A neutral Sr vacancy (5-fold site) in SrRuO3 (C2221) (40-atom cell) was studied in r2SCAN, where its mean outward shift of the defect site's first shell of neighbours equals 0.092 Å and its largest shift of a host atom equals 0.155 Å.
Pt3Zn2 (R-3m) was studied in r2SCAN, where its density of states within about 0.2 eV of the Fermi level equals 0.479 states/eV per atom.
Within PBEsol, TlAt (Fm-3m) is found to have a volume of 42.4 Å³ per atom.
Within HSEsol, substitutional Zn on the Al site in Sc2VAlO6 (R3) (1 of 4 replaced) is found to have a net spin moment of the cell of 7 μB.
YScTa2O8 (P2) was studied in r2SCAN, where its volume equals 12.2 Å³ per atom.
Within r2SCAN, the (100) surface of SrCu2AsSb (P4/nmm) (6.6 Å film) is found to have a density of states within about 0.2 eV of the Fermi level of 0.447 states/eV per atom.
Within MACE-MPA-0 (machine-learned potential), In2CoNiSb2 (R3m) is found to have a shear modulus (Hill average) of 35.21 GPa, a Young's modulus (Hill average) of 91.38 GPa, an elastic constant C11 of 120.8 GPa, an elastic constant C12 of 51.15 GPa, an elastic constant C13 of 55.10 GPa and an elastic constant C33 of 113.5 GPa.
Substitutional Zn on the In site (next to 3 P and 1 Sb) in In4P2AsSb (P3m1) (1 of 16 replaced) was studied in r2SCAN (remark: doubtful: the moment doesn't fit the electron count, so bands are partly filled on this k-mesh), where its calculated gap between filled and empty levels equals 0.000 eV.
A neutral O vacancy in Rb5AuO2Po (P4/mmm) (36-atom cell, from the pure elements) was studied in r2SCAN, where its formation energy equals 3.53 eV.
Within HSE12s, the (010) surface of Y3RhPd2In2Sn (Amm2) (19.7 Å film) is found to have a calculated band gap of 0.00 eV.
Substitutional Se on the S site in rock-salt ScS (Fm-3m) (1 of 16 replaced) was studied in LDA, where its density of states within about 0.4 eV of the Fermi level equals 0.564 states/eV per atom.
Within r2SCAN, the (101) surface of FeSi2 (P4/mmm) (4.8 Å film) is found to have a density of states within about 0.2 eV of the Fermi level of 0.417 states/eV per atom.
Nb4Se3S5 (Cm) was studied in r²SCAN+rVV10, where its volume equals 20.6 Å³ per atom.
Si substituting for Ga in YPd3Ga4 (P4/mmm) (1 in 16) was studied in HSE06, where its substitution energy equals 0.17 eV.
InAlO3 (R3c) was studied in SevenNet-l3i5 (machine-learned potential), where its volume equals 10.6 Å³ per atom.
Within PBEsol, TiVRhGa (F-43m) is found to have a magnetic moment of 0.73 μB per atom.